Simulation summary

Calculations on Pt at the Σ13 (431)[-111] symmetric tilt grain boundary in bcc Mo (substitutional at the most open Mo site, one solute per 1.01 nm²) with DFT (r2SCAN) (remark: this method missed its lab check) yield an E$_{seg}$ relative to a substitutional site in bulk Mo (negative if bound) of -0.53 eV.